Computed values

Compound; Case; Functional; Remark; Result
clean InN (112̄0) facet; "reaction NH3(g) → NH2* + H* (dissociative adsorption; NH2 goes to the In atom and H to the N atom) at two bonded surface atoms (bare In and bare N), in-plane supercell area 1.40 nm²"; RPBE//r2SCAN+rVV10; r2SCAN+rVV10 missed its lab check on barriers; "ΔE‡ (from the adsorbed state) 1.14 eV; ΔE_TS with reactants at infinite separation as reference 0.23 eV; reverse barrier height E_b,rev 1.03 eV"
NH₂/NH-terminated β-Si₃N₄(101̄0) (4.5 NH₂/nm², 4.5 NH/nm²); "etch step (*N)SiF3 + HF(g) + H2O(g) → *NH + H2O(g) + SiF4(g) (HF breaking the last Si-N back bond, with H2O as the proton's relay; once the site has reacted with 2 HF; the site also has a dative bond to *NH2), A_cell = 1.32 nm²"; HSE06-D3(BJ)//r2SCAN+rVV10; r2SCAN+rVV10 missed its lab check on barriers; "barrier height ΔE‡ above the adsorbed pre-reaction complex 1.19 eV; saddle-point energy relative to the separated-reactant asymptote -0.25 eV; energy barrier for the back reaction from the adsorbed product complex 1.50 eV; overall barrier height (greatest energy of any state above any preceding one, desorption steps included) 1.51 eV"
single-silanol-terminated (101) surface of α-cristobalite SiO₂ with a hydroxyl density of 4.9 nm⁻²; etch step (*O)3SiBr + HF(g) → (*O)3SiF + HBr(g) (HF replacing Br), A_cell = 1.63 nm²; rev-vdW-DF2//r2SCAN+rVV10; r2SCAN+rVV10 missed its lab check on barriers; barrier height ΔE‡ above the adsorbed pre-reaction complex 1.57 eV
clean (110) AlAs; "reaction Sb(CH3)3(g) → Sb(CH3)2* + CH3* (dissociative adsorption; Sb(CH3)2 goes to the As atom and CH3 to the Al atom) at two bonded surface atoms (bare Al and bare As), A_cell = 1.36 nm²"; RPBE//r2SCAN+rVV10; "r2SCAN+rVV10 missed its lab check on barriers; a higher saddle may lie on the way"; "intrinsic activation energy (adsorbed state to transition state) 1.52 eV; saddle-point energy relative to the reactant asymptote 1.17 eV; energy barrier in the reverse direction 1.66 eV"